Computed values

amorphous Ga-Zn mixed oxide with a molar Ga-to-Zn ratio of 1:5, Zn atom (bonded to 3 O and 1 H; to 4 O without the defect; 1.88 Å from the defect) at an O vacancy holding two H (charge 0; as two H on metals; the missing O was bonded to 1 Ga and 3 Zn; nearest metals Zn at 1.6 Å, Ga at 2.0 Å, Zn at 2.2 Å, Zn at 2.3 Å and Ga at 3.3 Å) by LAK on r2SCAN geometries (remark: such values missed their lab check; a learned potential made the glass) → C_Q (e²qQ/h) of ⁶⁷Zn 27.0 MHz
gas-phase reaction Cu[MeC(NMe)2] + CH3 → Cu(CH3NC(CH3)NCH2) + CH4, Me-amd: N,N'-dimethylacetamidinate by transition-state theory with Eckart tunneling on r2SCAN-D4//ωB97X-D3(BJ) (remark: not checked against measurements; overstated, as the saddle lies below the reactants) → log₁₀ of the second-order rate constant (cm³ molecule⁻¹ s⁻¹) in the infinite-pressure limit at 100 °C -9.2, log₁₀ of the second-order rate constant (cm³ molecule⁻¹ s⁻¹) in the infinite-pressure limit at 200 °C -9.2, log₁₀ of the second-order rate constant (cm³ molecule⁻¹ s⁻¹) in the infinite-pressure limit at 300 °C -9.1, log₁₀ of the second-order rate constant (cm³ molecule⁻¹ s⁻¹) in the infinite-pressure limit at 400 °C -9.1
amorphous Ga-Zn mixed oxide with a molar Ga-to-Zn ratio of 5:1, O atom (bonded to 4 Ga; to 3 Ga without the defect; 3.72 Å from the defect) at an O vacancy (charge +2; the missing O was bonded to 3 Ga; nearest metals Ga at 2.3 Å, Ga at 2.3 Å, Ga at 2.9 Å, Ga at 3.0 Å and Zn at 3.3 Å) by r2SCAN (remark: not checked against measurements; a learned potential made the glass; includes a lasting rearrangement of the glass; without the cell's charged background, about 0.2 eV higher per unit of positive charge; with the core hole its sign may differ) → initial-state O 1s core-level shift (CLS) from the mean O binding energy in the defect-free film 0.67 eV, initial-state contribution to the O 1s binding energy shift, referenced to the same atom with no defect present 0.14 eV
amorphous In-Ga-Zn oxide (In:Ga:Zn = 10:1:1), In atom (bonded to 5 O at 2.10 to 2.29 Å), defect-free, quenched sample 7 by HSE06 on r2SCAN geometries (remark: such values missed their lab check, which had only other elements; a learned potential made the glass) → ¹¹⁵In NMR quadrupolar coupling parameter C_Q 176 MHz
BN in the cubic F-43m structure with 6.25% of the N atoms replaced by Si (5.3×10²¹ cm⁻³), ordered neutral dopants, r2SCAN lattice parameters of the pristine host, site symmetry -43m, spin-orbit coupling neglected by HSE06 on r2SCAN geometries (remark: not checked against measurements) → calculated band gap of the pristine host 5.787 eV
thermal ALD cycle Ru(Me-amd)2(CO)2 / purge / NH3 / purge for Ru on Ru(10-15), doses: 10 Pa for 2 s then 100 Pa for 10 s, with 5 s purges, Me-amd: N,N'-dimethylacetamidinate by a mean-field microkinetic model on optB88-vdW//rev-vdW-DF2 (worse than guessing on published processes) (remark: this model missed its lab check; every site acts as a step edge in the model; the precursor already loosens a ligand as it lands; the model has no sink for the precursor's carbon, so any that stays limits growth; self-limited growth, with solid C favoured; growth that counts as self-limited may still rise with the dose) → net Ru growth per cycle at 400 °C 1.9 atoms/nm²
amorphous SiOₓ with x = 1.75 (modelled as Si40O70), one NH3 molecule, at one cell's lowest site, centred 2.4 Å from the nearest atom of the undisturbed glass, closest contact N to Si 2.04 Å by r2SCAN on r2SCAN+rVV10 geometries (remark: not checked against measurements; the glass is a bond-switching model) → solution energy (relative to the free gas, negative if bound) -0.49 eV
sapphire (aluminum(III) oxide), Ga-H pair (Ga_Al–H_i), spin state with total moment 0 μB for defect charge +1 and 1 μB for defect charge 0, metastable form of the defect at charge +1 by HSE06 (remark: one charge is never the lowest (negative U)) → mass-weighted lattice relaxation ΔQ between the +1 and 0 charge states 2.21 amu^½ Å, largest atomic displacement between the +1 and 0 charge states 1.03 angstrom
LaF3(0001), ligand transfer F* + B(OCH3)3 → OCH3* + BF(OCH3)2, which hands OCH3 to a top La atom (originally bonded to 9 F), surface unit cell of 1.33 nm² by HSE06-D3(BJ)//r2SCAN+rVV10 (remark: r2SCAN+rVV10 missed its lab check on barriers; a higher saddle may lie on the way; a lower path may exist; other bonds change too; the saddle covers only a later part of the step) → overall energy barrier, desorption included (largest energy rise from any state to any later state) 1.58 eV
amorphous In-Ga-Zn-O (In:Ga:Zn = 1:3:6), Zn atom (bonded to 4 O at 1.91 to 2.06 Å), quenched structure 8, no defects by HSE06 on r2SCAN geometries (remark: such values missed their lab check; a learned potential made the glass) → C_Q (e²qQ/h) of ⁶⁷Zn -22.7 MHz
wurtzite gallium mononitride, F-Mn pair (FN–MnGa), charge +2, spin 2, about Cs symmetry, nucleus: N with 1 Mn at 1.92 Å and 3 Ga at 1.97 to 1.98 Å, 1.92 Å from the atom with the most spin by DD-PBE0 on HSE06 geometries → isotropic ¹⁴N hfcc -2.69 MHz, ¹⁴N anisotropic hyperfine constant b (A∥ = a + 2b) -1.48 MHz, e²Qq/h (¹⁴N) 0.94 MHz, site spin magnetisation (Voronoi-cell integration) -0.051 electrons
amorphous In-Ga-Zn-O (In:Ga:Zn = 1:2:1), O atom (bonded to 1 In, 1 Ga and 1 Zn at 1.86 to 2.17 Å), quenched structure 7, no defects by r2SCAN (remark: such values missed their lab check; a learned potential made the glass) → ¹⁷O quadrupolar coupling constant C_Q 5.20 MHz, asymmetry parameter of the nuclear quadrupole interaction 0.13
the reaction CHCHCHCHCCH2C* → CHCCHCHCCH2C* + H* on Ir(100) by RPBE//rev-vdW-DF2 (remark: not checked against measurements) → reaction energy with each species adsorbed separately -0.70 eV
Zr diffusion in the fcc Rh matrix, away from grain boundaries by RPBE (remark: the same calculation in r2SCAN missed its lab check) → activation energy for diffusion (including any defect formation energy) 3.23 eV
ligand-exchange equilibrium [Zr(OH)2(H2O)6]²⁺ + C6H6O3 ⇌ [Zr(C6H5O3)(OH)(H2O)4]²⁺ + 3 H2O in water, ligand, in any protonation state: maltolate by ωB97M-V/C-PCM//B3LYP-D4 with no outer waters (remark: not checked against measurements, and ωB97M-V/SMD's mean absolute error on binding constants is 9.3 log units) → logarithmic equilibrium constant log K at 25 °C 12.1
amorphous Ga-Zn mixed oxide with a molar Ga-to-Zn ratio of 1:2, O atom (neighbours Ga at 1.91 Å (which has 4 O), Ga at 1.94 Å (5 O), Ga at 2.02 Å (4 O), Zn at 2.35 Å (4 O)), defect-free melt-quenched model 7, after rearrangement to a lower-energy configuration, 1 eV broadening, energies calibrated against the measured peak of ZnO by r2SCAN with half a core hole (remark: such values missed their lab check; a learned potential made the glass) → oxygen K-edge XAS onset (0.25 Mb cross-section threshold) 532.80 eV, centre of gravity of the oxygen K-edge X-ray absorption spectrum over 528–548 eV 538.98 eV, location of the 1st of 3 maxima in the O K-edge absorption cross-section 535.2 eV, O K-edge absorption peak energy (2nd of 3 peaks) 537.7 eV, O K-edge XAS peak energy E_peak (3rd of 3) 547.3 eV
gaseous TiH(iPr)3, name: hydridotriisopropyltitanium by binary-encounter-Bethe (BEB) theory on G0W0 levels//ωB97X-D3(BJ) (remark: not checked against measurements) → peak electron-impact TICS 32.7 Å², electron energy E_max at peak ionization cross section 70 eV
wurtzite aluminium nitride in P6_3mc, No. 186, O-vacancy pair (ON–VN), charge -2, Cs symmetry, atom: the defect's O, with 3 Al as neighbours by r2SCAN → highest single-atom vibrational wavenumber with all other atoms frozen 628 1/cm, Einstein wavenumber along the intermediate principal axis (all other atoms fixed) 510 1/cm, Einstein wavenumber along the softest principal axis (all other atoms fixed) 319 1/cm
amorphous In-Ga-Zn-O (In:Ga:Zn = 4:2:3), O atom (neighbours Zn at 1.96 Å (which has 3 O), Zn at 2.00 Å (4 O), In at 2.16 Å (5 O), In at 2.20 Å (4 O); 2.58 Å from the defect) at an O vacancy (charge 0; the missing O was bonded to 2 In and 1 Zn; nearest metals In at 1.8 Å, Zn at 2.0 Å, In at 2.1 Å, In at 3.5 Å and Ga at 3.5 Å), 1 eV smearing, energy calibration from the experimental ZnO peak position by r2SCAN with half a core hole (remark: such values missed their lab check; a learned potential made the glass) → oxygen K-edge XAS onset (0.25 Mb cross-section threshold) 531.40 eV, centre of gravity of the oxygen K-edge X-ray absorption spectrum over 528–548 eV 538.57 eV, location of the 1st of 3 maxima in the O K-edge absorption cross-section 533.2 eV, O K-edge absorption peak energy (2nd of 3 peaks) 537.0 eV, O K-edge XAS peak energy E_peak (3rd of 3) 546.5 eV
gaseous Me2S, name: dimethyl sulfide by G0W0@ωB97X-D3(BJ)//ωB97X-D3(BJ) (remark: not checked against measurements) → IE of occupied level 8, numbered from the top with degenerate levels merged 23.0 eV, IE of occupied level 9, numbered from the top with degenerate levels merged 25.1 eV
amorphous In-Zn mixed oxide with a molar In-to-Zn ratio of 1:1, Zn atom (neighbours O at 1.90, 1.92 and 2.01 Å; H at 1.66 Å; nearest metal Zn at 2.98 Å; 1.66 Å from the defect) at an O vacancy holding two H (charge +2; as one H on metal and a hydroxyl; the missing O was bonded to 3 In and 1 Zn; nearest metals Zn at 1.8 Å, In at 2.2 Å, In at 2.3 Å, In at 2.8 Å and In at 3.0 Å) by r2SCAN (remark: such values missed their lab check; a learned potential made the glass; the sign means little, as η is near 1) → C_Q (e²qQ/h) of ⁶⁷Zn 16.8 MHz, asymmetry parameter of the nuclear quadrupole interaction 0.97
H_i in a-In-W-Zn-O (In:W:Zn = 3:1:2), 155-atom supercell, sample 2, EF at the CBM, referenced to ½H2 by HISS (remark: a learned potential made the glass; not checked against measurements) → formation energy of the most favorable site in the +1 charge state -0.30 eV, ΔEf(q = -1) at the lowest-energy site, with q = -1 limited to the hydride -0.52 eV
AlH3(N(CH3)3) adsorbed on the Al/Rh-terminated (110) surface of RhAl, precovered with 3.0 CH2CHCH2/nm², 1.01 nm² surface supercell by rev-vdW-DF2 → net Bader charge of the adsorbate 0.48 e, ΔΦ (after minus before adsorption) -1.43 eV, highest adsorbate normal-mode frequency (harmonic approximation) 3068 1/cm
polar orthorhombic (Pca21) Hf0.5Zr0.5O2 with Zn on 3.12% of the cation sites and compensating vacancies on 1.56% of the O sites, clamped to the polar phase's (111) plane at -2% biaxial strain, in its own lowest orientation, one quasi-random Zr16Hf15ZnO63 cell by HSE06 on r2SCAN+rVV10 geometries (remark: not checked against measurements) → highest occupied energy level vs. that of the ferroelectric Pca2_1 film, aligned on the anions 0.00 eV, CBO with respect to the polar Pca21 film, aligned at the anions 0.00 eV
hydroxylated m-HfO2(-111) slab with 2.3 singly coordinated and 2.3 bridge-bonded OH groups per nm² of surface, C atom (in CH3Cl2Si; bonded to 3 H and Si) of reacted SiMeCl3 (split into CH3Cl2Si (on Hf and O) and Cl (on Hf)), surface concentration Γ = 0.76 nm⁻² by r2SCAN on r2SCAN+rVV10 geometries (remark: other products may be lower) → ground-state q_Bader(C) -0.72 e, Bader charge on C in the core-hole state, including the charge of the hole -1.44 e, change in adsorbate Bader electron population from the ground state to the core-hole state (overestimates electron transfer) 0.15
O₁ on bare anatase TiO2(101) by rev-vdW-DF2 (remark: not checked against measurements) → Eb of the adatom relative to the free atom (negative = bound) -2.465 eV
Ga-doped wurtzite ZnO with Ga on 12.5% of cation sites and charge-compensating vacancies on 6.25% of cation sites, fully relaxed, one Zn39Ga6O48 SQS, uniform switching through the layered hexagonal (P6_3/mmc) structure by PBEsol (remark: not checked against measurements) → energy barrier for polarization reversal 76.1 meV per formula unit, energy offset of the reversed-polarization state from the starting state, without dopant migration 6.8 meV per formula unit
clean (0001) surface of hexagonal La2O3, surface O atom (bonded to 4 La; 1.3 Å below the adsorbate-free surface's top heavy atom; one of 2 alike) beside reacted Si2Cl6 (split into Cl4Si2 (on La and O) and 2 × Cl (on La)), surface concentration Γ = 0.83 nm⁻² by r2SCAN ΔSCF on r2SCAN+rVV10 geometries (remark: its lab check passed, but had no case like this; the substrate's O line converged slowly; other products may be lower; a little less sure, as it converged slowly) → ΔEB(O 1s) relative to the substrate line -0.23 eV, screening component of the substrate-referenced oxygen 1s binding-energy shift 0.13 eV
elementary step Si2Cl6* → SiCl2SiCl3* + Cl* on the Si termination of tetragonal MoSi2(112) at 12.1 nm⁻² F precoverage, 1.24 nm² surface supercell by RPBE//rev-vdW-DF2 (remark: the surface itself rearranges; the layer rearranges into a higher form than its reference, and a lower one may exist; may include a further rebuilding of the surface) → apparent activation barrier, referenced to the gas-phase reactant 6.38 eV
α-cristobalite SiO2(101) with 4.9 single silanols per nm², band of the Si-O stretch of OH bonded to Si (mixed with the bend of OH bonded to Si; motion of the slab's own bonds; the higher in wavenumber of 2 such; 4 modes per cell) at the reacting site after the step O-H* + Si(nPr)(OMe)3 → O-Si(nPr)(OMe)2* + MeOH, 1.6 nm² cell by r2SCAN+rVV10 (remark: such values missed their lab check in r2SCAN+rVV10; the product may have lower forms) → harmonic frequency ω of the band's lowest-frequency mode 957 1/cm, ω_harm (highest mode of the band) 1009 1/cm, harmonic wavenumber for polarization perpendicular to the surface 963 1/cm, harmonic wavenumber for an electric field parallel to the surface 970 1/cm
bilayer of WSSe (Se-W-S from the bottom) on WSSe (S-W-Se from the bottom) with its upper layer shifted 1/6 of the cell's long diagonal from AbA AbA stacking, at +4% biaxial strain, sites lettered from the bottom, anions in capitals, AbA BcB is at 1/3 by r2SCAN+rVV10 (remark: not checked against measurements) → total energy minus that of the AbA BcB stacking sequence 45.47 meV per unit cell, vdW gap d_vdW (atomic plane to atomic plane) 3.633 angstrom, out-of-plane potential difference (top minus bottom, in vacuum) -7.9 mV
GeS2 in non-crystalline form, one Cl2 molecule, at one cell's bottleneck, in a ring of 9 Ge and 9 S atoms, centred 2.16 Å from the nearest atom of the undisturbed glass, closest contact Cl to S 3.08 Å by r2SCAN+rVV10 (remark: a learned potential made the glass; for the intact gas, which may also react with the glass; one of the path's saddles is unconfirmed, so the barrier may be too low) → distance covered in the barrier-crossing hop 3.8 angstrom, maximum displacement of any glass atom between the initial and final states of the hop 0.6 angstrom, single-hop migration barrier from the shallower site (coarser settings) 0.08 eV, energy barrier for that single jump from its lower-energy side at coarser settings 0.78 eV